Within PET-OMat-S (machine-learned potential), a (010) slab of W3Ag (Immm, no. 71) (thickness t = 8.8 Å) is found to have a surface energy per unit area of 2.26 J/m2.
A (010) slab of CaO3 (Aea2, no. 41) (thickness t = 9.1 Å) was studied in optB88-vdW (remark: doubtful: it includes the strain energy of another functional's geometry), where its surface energy per unit area equals 0.88 J/m2.